PBEsol predicts that Co3 Ge1 Y3 (Cmcm) has a lowest ω_opt(Γ) (< 0 if imaginary) of 49.59 cm^-1. r2SCAN predicts that Eu2Pd2Ag (C2/c) has a lowest ω_opt(Γ) (< 0 if imaginary) of 57.39 cm^-1. HSE06+D3 predicts that C8H4N2 (P21/c) (3 GPa) has a distance from H to its farthest first-shell neighbor of 1.079 angstrom and a dilatation ΔV/V of -15.13 %. TM gives CrPd9Au2 (I4/mmm) a density of states within about 0.4 eV of the Fermi energy of 1.246 states/eV per atom, a spin polarization P close to the Fermi level of 20.35 % and a max. atomic spin moment ms of 3.091 μB. LDA predicts that C15 PuAl2 (remark: not the ground state) has a total magnetic moment per atom of 1.80 μB per atom. PET-OMat-S (machine-learned potential) gives Co8 Ir2 Ni1 Ru1 (C2) a lowest ω_opt(Γ) (< 0 if imaginary) of 107.6 cm^-1. mBEEF predicts that ordered HfCuGe0.5Si0.5As (P-4m2) has an E_f of -0.55 eV atom⁻¹. optPBE-vdW predicts that Fe1 Ni1 Zr6 (I4/mmm) has a density of states within about 0.2 eV of the Fermi energy of 1.068 states/eV per atom, a spin polarization P close to the Fermi level of -2.98 % and a max. atomic spin moment ms of 0.710 μB.